Relaxed structures from a DFT study of Ge on Si's site near the interface of HfO2/SiO2 on Si(001)

They can include metastable forms and reference structures, such as a clean host or a free molecule. Learned potentials proposed many of the starting structures, and made any amorphous part.

A periodic cell (GeH4Hf33O130Si121), relaxed in r2SCAN:
289
Lattice="10.8885 0 0 0 10.8885 0 1.0762 -0.3654 37.9438" pbc="T T T"
O 2.871 2.719 0.123
O 8.335 8.098 0.175
Si 9.473 9.26 0.243
Si 4.045 3.85 0.27
Si 2.02 7.044 0.348
Si 1.607 1.725 0.402
Si 4.123 9.379 0.398
Si 7.524 1.791 0.545
Si 7.213 6.961 0.477
Si 9.2 3.57 0.583
Si 0.262 8.143 1.52
Si 2.847 0.044 1.595
Si 5.693 2.778 1.635
Si 8.502 0.014 1.693
Si 3.044 5.46 1.7
Si 5.653 8.19 1.727
Si 0.12 2.76 1.838
Si 8.328 5.377 1.777
Si 4.294 1.371 2.958
Si 9.807 6.787 2.978
Si 1.553 9.523 2.982
Si 7.057 9.566 3.031
Si 6.95 4.096 3.144
Si 1.583 4.152 3.055
Si 4.363 6.796 3.111
Si 9.805 1.286 3.176
Si 5.655 0.022 4.369
Si 2.954 2.734 4.361
Si 8.375 2.698 4.426
Si 0.239 5.486 4.426
Si 2.938 8.183 4.372
Si 8.43 8.161 4.354
Si 5.67 5.462 4.519
Si 0.282 10.831 4.477
Si 1.634 1.366 5.775
Si 7.009 1.355 5.771
Si 4.279 4.075 5.79
Si 9.762 4.084 5.762
Si 1.597 6.838 5.77
Si 7.086 6.83 5.792
Si 4.314 9.536 5.75
Si 9.764 9.491 5.784
Si 2.983 0.013 7.147
Si 8.393 -0.009 7.106
Si 0.245 2.723 7.123
Si 5.668 2.726 7.128
Si 2.94 5.467 7.127
Si 5.693 8.187 7.128
Si 8.424 5.443 7.152
Si 0.238 8.153 7.153
Si 4.349 1.373 8.514
Si 9.75 1.355 8.471
Si 1.593 4.109 8.488
Si 7.034 4.076 8.491
Si 4.329 6.803 8.486
Si 9.78 6.798 8.529
Si 1.606 9.521 8.49
Si 7.063 9.539 8.501
Si 11.094 -0.029 9.822
Si 2.994 2.78 9.831
Si 5.732 0.025 9.864
Si 8.384 2.704 9.851
Si 5.689 5.443 9.858
Si 11.13 5.435 9.886
Si 2.988 8.175 9.853
Si 8.407 8.165 9.874
Si 1.6 1.374 11.064
Si 9.714 4.08 11.208
Si 1.623 6.813 11.216
Si 7.036 6.802 11.229
Si 4.398 9.531 11.195
Si 7.065 1.357 11.291
Si 4.361 4.1 11.269
Si 9.748 9.524 11.262
Si 3.008 0.084 12.393
Si 11.101 2.646 12.429
Si 3.011 5.511 12.601
Si 8.371 5.45 12.611
Si 5.737 8.181 12.629
Si 11.148 8.161 12.585
Si 8.374 -0.051 12.69
Si 5.725 2.738 12.668
Si 1.573 4.034 13.699
Si 1.718 9.596 13.736
Si 4.323 1.313 13.922
Si 9.83 1.305 13.923
Si 9.779 6.808 13.962
Si 4.313 6.916 14.036
Si 7.044 4.112 14.087
Si 7.067 9.472 14.165
Si 2.66 2.51 15.056
Si 10.988 5.161 15.079
Si 0.608 0.166 15.157
Si 8.779 2.929 15.21
Si 3.357 8.778 15.188
Si 5.156 10.406 15.221
Si 5.881 5.792 15.361
Si 8.304 7.846 15.512
O 1.607 1.382 15.598
O 9.901 4.051 15.674
O 7.112 6.772 15.807
H 0.912 5.771 16.154
O 3.069 3.314 16.408
H 5.405 -0.056 16.63
O 8.28 2.134 16.558
O 11.278 10.237 16.568
O 2.607 8.677 16.672
O 5.082 5.534 16.769
O 8.977 8.111 17
Si 1.383 9.345 17.512
O 6.585 3.7 17.636
O 10.1 5.917 17.947
Si 7.904 2.818 17.983
Si 2.617 3.377 17.959
O 1.123 4.014 18.124
Si 5.358 4.659 18.096
Si 9.904 7.503 18.207
O 11.359 8.204 18.175
O 9.291 3.505 18.489
O 2.608 1.895 18.589
O 3.913 4.11 18.619
Si 10.551 4.535 18.674
O 2.038 10.246 18.696
O 7.332 1.814 19.09
O 5.968 5.415 19.382
Si 2.147 0.716 19.558
O 9.278 7.722 19.698
O 6.49 10.362 19.802
O 9.122 0.39 20.197
Si 7.509 0.677 20.216
O 0.744 1.123 20.237
O 10.71 4.798 20.246
O 3.906 8.294 20.444
O 3.262 0.491 20.75
Hf 4.874 9.97 20.826
Si 6.347 4.99 20.894
Si 10.288 1.028 21.101
O 7.826 4.455 21.085
O 3.443 5.681 21.317
Si 9.482 7.929 21.301
O 5.32 3.912 21.565
O 6.047 6.443 21.64
O 7.104 1.146 21.698
Ge 4.303 7.174 21.729
O 10.956 8.462 21.676
O 10.006 2.433 21.915
Hf 9.673 4.497 21.861
O 8.28 8.775 21.986
O 2.828 3.143 22.178
Si 3.879 4.365 22.16
O 9.224 6.539 22.208
O 5.577 8.694 22.292
O 10.487 0.131 22.432
O 4.874 0.035 22.644
Hf 3.184 1.193 22.973
O 11.337 4.922 23.067
Hf 7.275 7.435 23.141
O 2.514 9.986 23.116
Hf 11.529 9.446 23.284
O 3.767 7.375 23.453
Hf 6.453 1.09 23.588
O 1.398 1.829 23.603
O 4.829 2.275 23.829
O 3.753 4.781 23.766
O 6.684 5.403 23.879
Hf 10.287 1.625 24.009
O 8.275 2.053 24.027
O 9.065 4.542 24.016
Hf 4.521 9.301 24.05
Hf 1.789 3.899 24.145
O 11.506 7.846 24.507
Hf 10.274 6.081 24.59
O 5.939 7.845 24.628
O 8.653 7.481 24.713
O 6.271 10.307 24.721
O 10.666 -0.21 24.82
O 3.602 0.456 25.049
Hf 7.483 3.779 24.974
Hf 5.063 6.025 24.957
O 11.006 3.075 25.279
O 1.255 5.522 25.42
O 6.522 1.743 25.67
O 5.547 4.166 25.847
O 3.446 8.774 25.761
O 2.671 3.058 25.859
Hf 4.553 2.344 26.014
Hf 1.978 7.317 26.031
O 3.644 6.148 26.447
O 9.727 6.084 26.537
O 6.665 6.264 26.458
O 8.529 9.768 26.477
Hf 6.737 -0.191 26.707
Hf 8.21 7.589 26.712
Hf 2.946 10.445 26.823
Hf 10.404 10.44 26.845
O 1.43 0.785 26.926
O 7.958 3.763 26.905
O 1.133 9.112 26.879
O 9.882 1.488 27.013
Hf 0.924 2.731 27.135
O 4.717 0.633 27.354
O 6.365 8.865 27.538
Hf 6.461 4.85 27.886
O 9.856 7.981 28.044
O 4.995 3.238 28.073
O 1.748 6.871 28.061
O 7.311 1.036 28.218
O 10.377 3.944 28.174
O 2.302 3.769 28.291
Hf 8.844 2.527 28.367
Hf 3.221 5.554 28.444
O 7.979 6.096 28.592
Hf 9.903 5.889 28.708
O 5.116 6.279 28.834
O 2.742 9.632 28.795
O 10.539 10.372 28.917
Hf 11.614 8.549 28.988
Hf 5.623 1.686 29.254
O 0.884 1.907 29.366
O 7.232 3.417 29.413
Hf 5.698 8.281 29.354
O 5.366 10.44 29.747
O 3.684 1.457 29.866
O 10.993 6.971 30.119
Hf 2.349 2.959 30.194
O 9.25 1.904 30.274
O 2.879 5.109 30.342
O 7.305 8.183 30.348
Hf 3.496 10.309 30.482
Hf 10.856 0.539 30.61
O 9.505 4.654 30.733
O 4.315 8.412 30.836
O 0.926 9.387 30.882
O 5.807 2.483 31.234
Hf 7.895 3.252 31.387
O 1.919 0.873 31.61
O 1.039 3.7 31.641
Si 10.549 4.501 31.945
Si 7.663 8.412 31.909
O 3.484 3.386 32.053
O 7.037 4.935 32.063
Hf 11.127 7.871 32.128
O 2.354 7.209 32.248
O 9.131 7.87 32.175
O 9.845 0.105 32.288
O 7.424 9.964 32.271
Hf 2.482 5.186 32.445
Si 4.804 2.6 32.518
O 7.771 1.713 32.622
O 11.197 5.819 32.608
O 6.461 7.6 32.746
O 3.195 9.841 32.665
Si 8.361 0.249 32.913
O 4.233 1.131 32.923
O 4.694 5.944 32.929
Hf 4.027 7.949 32.932
Si 2.732 0.477 32.989
O 9.746 3.581 33.056
Si 6.344 5.943 33.084
O 5.418 3.327 33.844
O 11.166 8.718 33.918
O 1.909 0.761 34.316
O 2.409 5.199 34.403
O 8.204 0.054 34.533
O 7.161 5.843 34.494
Si 9.963 3.427 34.716
O 3.388 7.62 34.79
O 11.488 2.87 35.06
O 8.77 2.494 35.24
O 9.238 7.459 35.228
O 3.462 2.547 35.324
O 9.61 4.902 35.267
Si 1.938 1.946 35.437
Si 5.089 2.803 35.371
Si 2.421 6.454 35.423
Si 10.733 8.134 35.351
O 6.173 1.574 35.52
Si 8.463 6.054 35.46
Si 7.783 1.236 35.552
O 11.802 6.976 35.716
O 5.427 3.813 36.608
O 10.794 9.221 36.588
O 1.857 1.259 36.904
O 2.864 5.891 36.884
O 8.143 0.774 37.048
O 7.851 5.989 36.964
H 5.852 9.586 37.133
H 10.764 3.632 37.2
O 4.121 7.877 37.858

A periodic cell (GeH4Hf33O130Si121, charge -1, net moment 1 μB), relaxed in r2SCAN:
289
Lattice="10.8885 0 0 0 10.8885 0 1.0762 -0.3654 37.9438" pbc="T T T"
O 2.858 2.727 0.108
O 8.325 8.104 0.167
Si 4.036 3.852 0.289
Si 9.464 9.263 0.27
Si 1.599 1.732 0.419
Si 2.009 7.047 0.382
Si 4.107 9.38 0.424
Si 7.207 6.969 0.502
Si 7.514 1.796 0.577
Si 9.183 3.571 0.612
Si 0.246 8.144 1.545
Si 2.829 0.048 1.613
Si 8.487 0.015 1.716
Si 5.676 2.779 1.653
Si 3.032 5.459 1.721
Si 5.639 8.191 1.746
Si 8.31 5.382 1.799
Si 0.109 2.76 1.853
Si 4.273 1.377 2.978
Si 9.788 6.791 3.002
Si 1.533 9.53 3.002
Si 1.565 4.154 3.075
Si 4.346 6.801 3.133
Si 7.04 9.569 3.053
Si 9.789 1.289 3.196
Si 6.926 4.102 3.162
Si 5.633 0.026 4.381
Si 2.932 2.736 4.375
Si 8.351 2.703 4.429
Si 0.218 5.488 4.44
Si 2.915 8.188 4.38
Si 8.41 8.162 4.369
Si 5.647 5.466 4.534
Si 0.263 10.833 4.492
Si 1.612 1.369 5.789
Si 6.987 1.363 5.779
Si 4.255 4.077 5.803
Si 9.733 4.085 5.771
Si 1.574 6.845 5.78
Si 7.063 6.834 5.805
Si 4.287 9.539 5.761
Si 9.741 9.493 5.796
Si 8.366 -0.005 7.102
Si 0.216 2.726 7.121
Si 5.643 2.726 7.128
Si 2.914 5.47 7.125
Si 5.665 8.189 7.128
Si 2.956 0.015 7.152
Si 8.397 5.445 7.154
Si 0.212 8.155 7.156
Si 4.319 1.377 8.517
Si 9.719 1.36 8.467
Si 1.564 4.113 8.482
Si 7.003 4.079 8.491
Si 4.297 6.808 8.485
Si 9.748 6.804 8.53
Si 1.576 9.525 8.494
Si 7.032 9.544 8.495
Si 11.059 -0.023 9.813
Si 8.351 2.706 9.837
Si 2.958 2.783 9.818
Si 5.652 5.444 9.847
Si 2.957 8.177 9.844
Si 5.699 0.021 9.854
Si 11.101 5.44 9.871
Si 8.371 8.174 9.861
Si 1.566 1.378 11.057
Si 9.686 4.082 11.185
Si 1.589 6.817 11.206
Si 6.995 6.812 11.21
Si 4.361 9.53 11.187
Si 7.032 1.356 11.274
Si 4.321 4.101 11.259
Si 9.709 9.535 11.253
Si 2.972 0.084 12.378
Si 11.065 2.652 12.41
Si 5.681 2.727 12.639
Si 2.969 5.511 12.589
Si 8.344 5.458 12.559
Si 5.686 8.177 12.614
Si 11.112 8.172 12.562
Si 8.335 -0.042 12.68
Si 1.53 4.036 13.695
Si 1.675 9.607 13.728
Si 4.28 1.311 13.912
Si 9.791 1.324 13.911
Si 9.736 6.814 13.922
Si 7.019 4.117 14.016
Si 4.258 6.917 14.033
Si 7.008 9.478 14.142
Si 2.624 2.512 15.045
Si 0.564 0.184 15.143
Si 10.938 5.176 15.056
Si 8.735 2.965 15.174
Si 3.285 8.773 15.199
Si 5.096 10.398 15.217
Si 5.858 5.765 15.293
Si 8.244 7.844 15.45
O 1.573 1.387 15.613
O 9.848 4.081 15.686
O 7.064 6.762 15.769
H 0.838 5.802 16.143
O 3.06 3.329 16.39
O 8.187 2.186 16.513
H 5.367 -0.058 16.62
O 11.197 10.245 16.55
O 5.121 5.404 16.71
O 2.495 8.651 16.676
O 8.906 8.099 16.953
Si 1.287 9.361 17.512
Si 2.597 3.384 17.934
O 6.477 3.543 17.898
Si 7.865 2.717 18.001
O 10.029 5.92 17.998
O 1.072 3.977 18.073
Si 5.317 4.649 18.109
Si 9.792 7.514 18.186
O 11.232 8.249 18.22
O 9.226 3.474 18.509
O 2.69 1.903 18.56
O 3.831 4.208 18.626
Si 10.505 4.497 18.631
O 1.955 10.264 18.684
O 7.459 1.511 18.981
O 5.948 5.567 19.291
Si 2.07 0.765 19.502
O 9.033 7.763 19.638
O 0.572 1.302 19.877
O 6.676 10.078 19.989
O 10.731 4.745 20.209
Si 7.538 0.552 20.26
O 9.136 0.286 20.464
Si 6.378 5.183 20.803
O 2.927 0.579 20.86
Si 10.411 1.057 21.052
O 7.831 4.543 21.088
Si 9.177 8.011 21.234
Hf 5.954 8.811 21.298
O 5.294 4.126 21.433
O 3.167 5.635 21.471
O 6.35 6.646 21.524
O 4.083 8.245 21.471
O 7.059 1.196 21.66
O 10.266 9.039 21.671
Hf 9.722 4.487 21.81
O 10.042 2.434 21.909
Si 3.867 4.335 22.128
O 9.333 6.594 22.081
O 1.351 7.685 22.101
O 7.819 8.54 22.057
O 2.858 3.089 22.17
Ge 2.949 7.181 22.219
O 11.106 0.321 22.327
O 5.331 10.261 22.609
Hf 3.144 1.006 22.768
O 11.296 4.815 23.143
Hf 0.661 9.266 23.147
Hf 7.575 6.655 23.314
O 2.601 9.905 23.281
Hf 6.569 0.84 23.542
O 4.885 1.94 23.602
O 1.612 1.802 23.77
O 3.807 4.671 23.771
O 6.463 5.024 23.811
Hf 10.439 1.567 23.945
O 8.402 1.987 24.004
O 8.857 4.876 23.952
O 3.37 7.288 24.04
O 5.858 7.647 24.003
Hf 1.855 3.827 24.161
Hf 4.43 9.236 24.229
Hf 10.428 6.047 24.722
O 11.457 7.852 24.683
O 10.622 10.627 24.73
O 8.723 7.468 24.781
Hf 5.021 5.942 24.946
O 6.238 10.15 24.916
Hf 7.495 3.619 24.995
O 3.715 0.304 25.095
O 11 3.086 25.253
O 1.382 5.496 25.452
O 6.579 1.676 25.551
Hf 4.541 2.198 25.729
O 2.727 3.035 25.892
O 5.57 4.018 25.898
Hf 2.15 7.327 26.012
O 3.727 8.771 26.113
O 6.683 6.295 26.303
O 3.754 6.023 26.489
O 8.612 9.786 26.529
O 9.791 6.012 26.6
Hf 6.833 -0.227 26.778
Hf 8.296 7.597 26.772
Hf 10.525 10.447 26.793
O 1.46 0.797 26.857
O 7.982 3.772 26.893
O 1.279 9.142 26.882
O 9.924 1.476 27.041
Hf 3.014 10.485 26.957
Hf 0.935 2.736 27.154
O 4.692 0.907 27.37
O 6.507 8.831 27.566
Hf 6.5 4.937 27.866
O 9.965 7.951 28.028
O 1.942 6.918 28.069
O 7.269 1.155 28.202
O 10.387 3.936 28.196
O 2.238 3.801 28.315
Hf 8.873 2.522 28.382
O 4.903 3.685 28.433
Hf 3.374 5.484 28.487
O 8.011 6.185 28.532
Hf 9.946 5.872 28.752
O 5.215 6.405 28.837
O 2.751 9.743 28.909
O 10.609 10.349 28.871
Hf 11.706 8.524 28.989
Hf 5.596 1.909 29.204
O 0.915 1.883 29.347
O 7.291 3.494 29.4
Hf 5.764 8.337 29.392
O 5.416 10.499 29.658
O 3.727 1.527 29.895
O 11.066 6.939 30.113
Hf 2.347 2.983 30.202
O 9.271 1.901 30.27
O 2.907 5.118 30.374
O 7.372 8.199 30.378
Hf 3.627 10.386 30.543
Hf 10.889 0.503 30.589
O 9.528 4.682 30.737
O 4.41 8.488 30.895
O 11.76 9.371 30.895
O 5.836 2.53 31.234
Hf 7.917 3.263 31.399
O 1.933 0.866 31.6
O 1.043 3.702 31.647
Si 7.7 8.409 31.948
Si 10.564 4.515 31.959
O 3.486 3.388 32.075
O 7.064 4.946 32.078
O 9.16 7.844 32.205
Hf 11.151 7.878 32.159
O 9.868 0.119 32.278
O 2.387 7.223 32.253
O 7.457 9.961 32.305
Si 4.819 2.61 32.515
Hf 2.503 5.195 32.465
O 7.786 1.716 32.614
O 11.226 5.822 32.624
O 3.194 9.845 32.698
O 6.49 7.603 32.769
Si 8.393 0.261 32.924
O 4.249 1.115 32.854
O 4.715 5.953 32.943
Si 2.729 0.484 32.993
Hf 4.044 7.959 32.97
O 9.745 3.601 33.058
Si 6.365 5.947 33.103
O 5.43 3.316 33.848
O 11.176 8.733 33.937
O 1.911 0.786 34.312
O 2.432 5.211 34.419
O 8.243 0.077 34.542
O 7.172 5.841 34.513
Si 9.968 3.445 34.729
O 3.399 7.625 34.815
O 11.496 2.888 35.055
O 8.769 2.516 35.24
O 9.241 7.472 35.234
O 3.473 2.544 35.309
O 9.624 4.921 35.27
Si 1.943 1.962 35.448
Si 5.101 2.802 35.385
Si 10.736 8.146 35.373
O 6.184 1.571 35.516
Si 8.471 6.065 35.485
Si 2.428 6.459 35.452
Si 7.797 1.247 35.569
O 11.804 6.979 35.711
O 5.431 3.812 36.617
O 10.802 9.225 36.608
O 1.856 1.27 36.904
O 2.854 5.895 36.909
O 7.854 5.993 36.979
O 8.153 0.789 37.061
H 10.73 3.623 37.216
H 5.832 9.586 37.154
O 4.105 7.879 37.871

A periodic cell (GeH4Hf33O130Si121), relaxed in r2SCAN:
289
Lattice="10.8885 0 0 0 10.8885 0 1.0762 -0.3654 37.9438" pbc="T T T"
O 2.86 2.726 0.126
O 8.323 8.108 0.184
Si 4.039 3.852 0.273
Si 9.467 9.264 0.252
Si 1.597 1.731 0.404
Si 2.008 7.042 0.36
Si 4.108 9.381 0.402
Si 7.206 6.966 0.485
Si 7.517 1.795 0.551
Si 9.188 3.576 0.589
Si 0.249 8.142 1.529
Si 2.831 0.047 1.598
Si 5.681 2.776 1.638
Si 8.489 0.017 1.7
Si 3.034 5.459 1.707
Si 5.638 8.192 1.73
Si 0.107 2.762 1.841
Si 8.315 5.38 1.785
Si 4.277 1.373 2.962
Si 9.791 6.79 2.986
Si 1.536 9.526 2.986
Si 7.04 9.569 3.034
Si 6.933 4.098 3.147
Si 1.567 4.154 3.059
Si 4.348 6.8 3.116
Si 9.789 1.291 3.181
Si 5.635 0.023 4.372
Si 2.935 2.734 4.364
Si 8.355 2.701 4.43
Si 0.221 5.486 4.43
Si 2.918 8.185 4.375
Si 8.41 8.163 4.357
Si 5.651 5.462 4.522
Si 0.263 10.832 4.481
Si 1.613 1.367 5.778
Si 6.987 1.358 5.773
Si 4.257 4.076 5.792
Si 9.74 4.086 5.766
Si 1.575 6.841 5.774
Si 7.064 6.832 5.795
Si 4.291 9.538 5.754
Si 9.741 9.494 5.786
Si 8.367 -0.009 7.107
Si 0.22 2.723 7.125
Si 5.642 2.725 7.131
Si 2.916 5.467 7.128
Si 5.668 8.186 7.13
Si 2.957 0.013 7.152
Si 8.399 5.445 7.155
Si 0.211 8.155 7.156
Si 4.321 1.374 8.518
Si 9.722 1.355 8.471
Si 1.568 4.109 8.487
Si 7.005 4.078 8.493
Si 4.301 6.803 8.488
Si 9.75 6.802 8.532
Si 1.576 9.523 8.494
Si 7.034 9.54 8.5
Si 11.062 -0.027 9.827
Si 8.353 2.702 9.848
Si 2.961 2.779 9.834
Si 5.7 0.02 9.865
Si 5.655 5.44 9.86
Si 11.103 5.437 9.882
Si 2.957 8.174 9.854
Si 8.373 8.17 9.876
Si 1.568 1.374 11.072
Si 9.688 4.079 11.196
Si 1.59 6.814 11.217
Si 6.996 6.808 11.226
Si 4.36 9.53 11.196
Si 7.032 1.353 11.286
Si 4.324 4.098 11.273
Si 9.712 9.529 11.267
Si 2.973 0.08 12.402
Si 11.066 2.65 12.432
Si 2.97 5.508 12.606
Si 8.345 5.452 12.584
Si 5.687 8.177 12.633
Si 11.115 8.166 12.582
Si 8.335 -0.046 12.697
Si 5.684 2.723 12.662
Si 1.533 4.033 13.713
Si 1.676 9.6 13.748
Si 4.285 1.304 13.935
Si 9.792 1.317 13.928
Si 9.74 6.808 13.942
Si 7.019 4.11 14.042
Si 4.26 6.913 14.049
Si 7.008 9.476 14.162
Si 2.627 2.509 15.069
Si 10.944 5.173 15.081
Si 0.563 0.176 15.166
Si 8.736 2.953 15.201
Si 3.285 8.766 15.225
Si 5.099 10.394 15.247
Si 5.853 5.762 15.317
Si 8.248 7.841 15.472
O 1.573 1.381 15.618
O 9.852 4.073 15.689
O 7.066 6.758 15.772
H 0.849 5.798 16.162
O 3.058 3.331 16.403
O 8.198 2.166 16.531
H 5.373 -0.06 16.648
O 11.197 10.234 16.563
O 5.104 5.419 16.724
O 2.493 8.645 16.69
O 8.912 8.096 16.962
Si 1.286 9.354 17.537
O 6.485 3.559 17.856
Si 7.861 2.719 18.016
Si 2.597 3.381 17.954
O 10.03 5.913 17.992
O 1.072 3.974 18.078
Si 5.319 4.649 18.12
Si 9.791 7.504 18.203
O 11.232 8.239 18.232
O 9.226 3.472 18.511
O 2.692 1.894 18.561
O 3.836 4.201 18.635
Si 10.505 4.495 18.646
O 1.958 10.263 18.693
O 7.424 1.531 18.998
O 5.959 5.56 19.295
Si 2.074 0.764 19.518
O 9.023 7.751 19.641
O 0.577 1.304 19.882
O 6.674 10.079 19.987
O 10.734 4.753 20.216
Si 7.532 0.552 20.266
O 9.136 0.298 20.435
Si 6.385 5.184 20.813
O 2.934 0.575 20.869
Si 10.406 1.06 21.05
O 7.837 4.54 21.084
Si 9.177 8.011 21.239
Hf 5.954 8.817 21.307
O 5.298 4.126 21.435
O 3.171 5.632 21.467
O 6.359 6.65 21.522
O 4.087 8.241 21.462
O 10.276 9.039 21.647
O 7.068 1.185 21.672
Hf 9.722 4.487 21.822
O 10.039 2.437 21.905
Si 3.871 4.334 22.129
O 9.333 6.597 22.084
O 1.355 7.685 22.093
O 7.824 8.548 22.062
O 2.865 3.085 22.171
Ge 2.952 7.179 22.216
O 11.088 0.318 22.327
O 5.322 10.268 22.613
Hf 3.153 1.005 22.781
O 11.301 4.817 23.142
Hf 0.661 9.263 23.14
Hf 7.578 6.662 23.32
O 2.597 9.903 23.28
Hf 6.57 0.838 23.554
O 4.892 1.946 23.61
O 1.61 1.799 23.765
O 3.808 4.672 23.771
O 6.466 5.028 23.807
Hf 10.438 1.564 23.947
O 8.86 4.876 23.949
O 8.402 1.988 24.006
O 3.372 7.288 24.037
O 5.858 7.651 23.998
Hf 1.856 3.825 24.159
Hf 4.428 9.236 24.23
Hf 10.431 6.045 24.724
O 11.46 7.849 24.676
O 10.621 10.623 24.727
O 8.728 7.471 24.783
Hf 5.022 5.943 24.943
O 6.237 10.147 24.919
Hf 7.497 3.62 24.993
O 3.715 0.307 25.089
O 11.001 3.087 25.25
O 1.384 5.494 25.453
O 6.582 1.673 25.559
Hf 4.546 2.202 25.735
O 2.728 3.033 25.889
O 5.572 4.02 25.893
Hf 2.151 7.327 26.008
O 3.727 8.772 26.112
O 6.686 6.293 26.299
O 3.756 6.024 26.486
O 8.611 9.784 26.529
O 9.792 6.009 26.6
Hf 6.833 -0.232 26.781
Hf 8.296 7.596 26.773
Hf 10.524 10.446 26.788
O 1.458 0.797 26.853
O 7.983 3.77 26.891
O 1.277 9.14 26.878
O 9.924 1.475 27.034
Hf 3.011 10.485 26.953
Hf 0.934 2.735 27.149
O 4.691 0.901 27.369
O 6.509 8.822 27.564
Hf 6.5 4.935 27.861
O 9.965 7.948 28.027
O 1.94 6.914 28.066
O 7.27 1.149 28.205
O 10.387 3.932 28.195
O 2.238 3.797 28.312
Hf 8.872 2.519 28.377
O 4.904 3.674 28.421
Hf 3.371 5.481 28.479
O 8.011 6.181 28.529
Hf 9.945 5.869 28.748
O 5.214 6.397 28.834
O 2.749 9.738 28.902
O 10.609 10.346 28.868
Hf 11.707 8.522 28.983
Hf 5.596 1.904 29.199
O 0.916 1.879 29.345
O 7.289 3.489 29.397
Hf 5.765 8.328 29.387
O 5.413 10.487 29.652
O 3.729 1.521 29.896
O 11.065 6.938 30.113
Hf 2.349 2.977 30.196
O 9.27 1.899 30.269
O 2.91 5.115 30.371
O 7.374 8.191 30.375
Hf 3.625 10.378 30.535
Hf 10.889 0.5 30.583
O 9.525 4.679 30.735
O 4.409 8.48 30.893
O 0.877 9.369 30.89
O 5.838 2.524 31.232
Hf 7.916 3.258 31.39
O 1.934 0.863 31.599
O 1.044 3.701 31.641
Si 7.699 8.408 31.942
Si 10.565 4.512 31.952
O 3.486 3.385 32.073
O 7.066 4.941 32.075
Hf 11.149 7.873 32.143
O 2.386 7.22 32.25
O 9.159 7.846 32.211
O 9.868 0.113 32.274
O 7.453 9.96 32.298
Si 4.819 2.606 32.508
Hf 2.502 5.192 32.451
O 7.788 1.716 32.618
O 11.225 5.819 32.622
O 3.198 9.842 32.696
O 6.49 7.6 32.767
Si 8.393 0.258 32.913
O 4.25 1.116 32.864
O 4.715 5.949 32.941
Si 2.732 0.48 32.988
Hf 4.046 7.956 32.957
O 9.749 3.596 33.055
Si 6.365 5.945 33.095
O 5.431 3.315 33.842
O 11.186 8.725 33.931
O 1.914 0.782 34.31
O 2.427 5.203 34.412
O 8.244 0.071 34.535
O 7.172 5.838 34.508
Si 9.97 3.441 34.717
O 3.402 7.621 34.813
O 11.496 2.886 35.059
O 8.774 2.514 35.244
O 9.246 7.468 35.239
O 3.475 2.542 35.32
O 9.627 4.916 35.271
Si 1.944 1.961 35.436
Si 5.102 2.799 35.371
Si 2.43 6.454 35.436
Si 10.743 8.139 35.36
O 6.186 1.571 35.519
Si 8.474 6.061 35.469
Si 7.799 1.245 35.551
O 11.81 6.979 35.725
O 5.431 3.808 36.611
O 10.8 9.223 36.599
O 1.854 1.272 36.9
O 2.86 5.884 36.898
O 8.153 0.782 37.049
O 7.858 5.989 36.971
H 5.834 9.587 37.136
H 10.75 3.636 37.205
O 4.103 7.879 37.868
